Simulation summary

| compound | symmetry | case | theory | remark | result |
|---|---|---|---|---|---|
| LiSbOTe | R3m, rhombohedral | - | DFT (r2SCAN) | - | mean electron effective mass 0.30 electron masses |
| WMo2S6 | Cm, monoclinic | uniaxial [010] strain of -0.75% | PBE+D3(BJ) | - | energy relative to the unstrained cell 0.745 meV/atom; uniaxial stress, positive in tension -1.727 GPa |
| ordered WS1.5Se0.5 | P3m1, trigonal | uniaxial [11-20] strain of +3% | GFN1-xTB (tight binding) | - | mean electron effective mass 0.57 electron masses |
| ordered Nb0.5Ta0.5VSi2 | Pmmm, orthorhombic | under an applied pressure of 16 GPa | WC | - | volume 13.2 Å³ per atom |
| RuFe2Co | P4/mmm | - | DFT (PBE) | - | net magnetic moment 2.02 μB per atom |
| In2GaAl3P6 | P3m1, trigonal | - | DFT (PBE) | doubtful | mean electronic relative permittivity 9.318; long-wavelength refractive index (mean over directions) 3.053 |
| MgFeTe2 | P-4m2 | - | DFT (PBEsol) | not the ground state | volume 30.1 Å³ per atom |
| TaWC2 | P4/mmm | - | DFT (PBE) | - | formation energy -0.21 eV per atom |